Task: estimate the SevenNet-0 (machine-learned potential) result for LaSc5Al2O12 (space group #8).
Answer: lowest optical phonon at the zone centre (negative if imaginary) 52.43 cm⁻¹